Ti3Cu2Pb3 (P-62m) by DFT (PBEsol) -> density of electronic states g(E) within roughly 0.4 eV on either side of the Fermi level 0.820 states/eV per atom
Ba3Sb2O (Pbam), silicon-on-antimony substitution (site 1 of 2), sublattice concentration 1/16 by DFT (PBEsol) (remark: doubtful) -> calculated energy of the lowest unoccupied state relative to the highest occupied state 0.000 eV